DFT results

Crystal  Symmetry  Theory  E$_{form}$ [eV per atom]
SrAl2ThO6  R32  r2SCAN meta-GGA  -3.5
Be$_2$NI  P$\bar{4}$2$_1$m, No. 113  r²SCAN+rVV10  -0.8